{"compound": "Hf2PS2", "space_group": "R-3m", "method": "r²SCAN", "magnetization M [μB per atom]": 0.00}
{"compound": "Y3Al4C5", "space_group": "P3m1", "method": "r²SCAN", "remark": "the magnetic order is undecided", "magnetization M [μB per atom]": 0.08}
{"compound": "EuNi2Ga3", "space_group": "Cmcm", "method": "r²SCAN", "heat of formation [eV per atom]": -0.55}
{"compound": "LiRhBi", "space_group": "F-43m", "system": "(110) slab", "method": "r2SCAN+rVV10", "γ_surf [J m⁻²]": 0.97}
{"compound": "Cd3In2O6", "space_group": "C2/m", "method": "r²SCAN", "theoretical density [g/cm³]": 7.33, "ΔE vs. competing phases [meV/atom]": 75, "E_coh [eV per atom]": 3.74}
{"compound": "chalcopyrite silver aluminum sulfide", "method": "r²SCAN", "heat of formation [eV per atom]": -0.92}
{"compound": "Li3VO4 (lithium orthovanadate)", "space_group": "Pnma", "system": "O interstitial", "method": "r²SCAN", "binding energy of an extra oxygen atom to the host lattice [eV]": -1.14, "excess volume of the cell with one added O atom over the pristine cell [Å^3]": 9.0, "M_tot(host cell + one O atom) − M_tot(host cell) [μB]": 0.00}
{"compound": "TiW2B4", "space_group": "Immm", "method": "r²SCAN", "theoretical density [g/cm³]": 11.40, "ΔE vs. competing phases [meV/atom]": 8, "E_coh [eV per atom]": 7.17, "density of states at the Fermi energy [per eV per atom]": 0.28}
{"compound": "TmAsO4", "space_group": "I41/amd", "method": "r²SCAN", "theoretical density [g/cm³]": 6.78, "ΔE vs. competing phases [meV/atom]": -284}
{"compound": "ZnTe (As doping 10^19.42/cm³, S doping 10^20.7/cm³, growth temp. 1000°C, anion share 0.3)", "method": "VASP (PBEsol with hybrid band edges)", "decimal logarithm of the hole number density per cubic centimetre": 19.40, "acceptor energy level [eV]": 0.0495, "log₁₀ of the concentration of compensating charges in cm⁻³": 18.04, "supersaturation (μ − μ_sat) [eV]": -0.0169}
{"compound": "NbCuB", "space_group": "Cmcm", "method": "r²SCAN", "heat of formation [eV per atom]": -0.43}
{"compound": "V (vanadium)", "space_group": "Im-3m", "method": "r²SCAN", "theoretical density [g/cm³]": 6.38, "ΔE vs. competing phases [meV/atom]": 0, "E_coh [eV per atom]": 4.67, "density of states at the Fermi energy [per eV per atom]": 1.67, "observed": "density = 6.1 g/cm³ (bcc), cohesive energy = 5.3 eV per atom"}
{"compound": "vacancy-ordered double perovskite rubidium hexabromoplatinate", "system": "H in an interstitial position", "method": "r2SCAN+rVV10, against HSE06's band edges", "donor ionization energy [eV]": 1.06, "distance of the deepest charge transition level from the closer band edge [eV]": 1.02}
{"compound": "Al2In2As3Sb-on-AlGaSb2 stack (AlGaSb2 strain +0%, cation-first sequence)", "method": "VASP (PBE)", "remark": "positive if it keeps its carrier in the second material", "VB offset [eV]": 0.269, "offset between the conduction band minima [eV]": -0.475}
{"compound": "GaP, doped with 10^16.95 cm⁻³ Mg, grown at 845 °C with anion share 0.75 and 10^0 bar of hydrogen, annealed at 550 °C", "method": "Our DFT code (r2SCAN)", "decimal logarithm of the hole number density per cubic centimetre": 16.93, "acceptor energy level [eV]": 0.0392, "supersaturation (μ − μ_sat) [eV]": -0.779}
{"compound": "NpO3", "space_group": "P4/mmm", "method": "r²SCAN", "theoretical density [g/cm³]": 2.34, "E_coh [eV per atom]": 5.94}
{"compound": "ilmenite-type NaMgCl3", "method": "r²SCAN", "magnetization M [μB per atom]": 0.00}
{"compound": "Li2Si2O5 (lithium disilicate)", "space_group": "Pbcn", "method": "r²SCAN", "magnetization M [μB per atom]": 0.00}
{"compound": "Si(001) slab with an additional 1 N and 3 H (model 791485)", "method": "r²SCAN", "energy change from the start [eV]": -2.90}
{"compound": "HfO2: the (−111) surface of monoclinic HfO2 with 1 Cl, 1 O and 3 H added, structure e997e5", "method": "r²SCAN", "energy change from the start [eV]": -0.07}
{"compound": "BaAuSi", "space_group": "P6_3/mmc", "method": "GGA-PBE", "heat of formation [eV per atom]": -0.60}
{"compound": "Bi2Pd2Pt7Te6", "space_group": "Cm", "method": "a learned potential, which relaxed it where DFT didn't", "MLIP-relaxed volume [Å³ per atom]": 22.14, "E_form (relaxed and evaluated with an ML potential) [eV per atom]": -0.260, "ML-predicted energy above hull at the ML-relaxed geometry [meV/atom]": 40}
{"compound": "EuSn2P2", "space_group": "P-3m1", "method": "r²SCAN", "theoretical density [g/cm³]": 5.52, "ΔE vs. competing phases [meV/atom]": 21, "E_coh [eV per atom]": 3.69, "density of states at the Fermi energy [per eV per atom]": 0.08}
{"compound": "Pt3Au on Rh/Pd(111) with an applied strain of −2%", "method": "RPBE with the computational hydrogen electrode", "ORR overpotential [V]": 0.434, "hydrogen overpotential [V]": 0.02}